First-principles data

Crystal	System	Theory	Remark	Result
bare Mo(110)	reaction MoOCl4 → MoOCl3* + Cl* at a full inhibitor layer of acetic acid (bound by AcOH → C2H3O* + O* + ½ H2; 3.9 per nm²), less one molecule per cell,, 1.54 nm² cell	r2SCAN+rVV10	not checked against measurements	reaction energy from the separated reactants to the adsorbed products -4.40 eV
reaction Ru(CH₂CHCH₂)* + H* → Ru* + CH₃CHCH₂* on Ru(0001)	-	RPBE//rev-vdW-DF2	this method puts whole depositions too far uphill	energy change of the surface reaction, each species adsorbed on its own 0.64 eV